Experiment gives SrSeO4 (P21/c) a formation enthalpy of -1.974 eV/atom (298 K). When strontium selenate [Cmcm, #63] is calculated with r2SCAN+D3(BJ)-ATM, the E_form is -1.87 eV/atom.

We ran rVV10 on a sheet of ZrNbSe4 [P2/m] (1 layer) and found that its E_form is -0.90 eV/atom.